K3Br2I in P-6m2; GGA-PBEsol; density 2.951 g/cm³; mean distance to the nearest neighbour 3.336 Å; lattice constant a 4.599 Å; lattice constant c 12.41 Å; mean distance from the K site to its 6 nearest neighbours 3.367 Å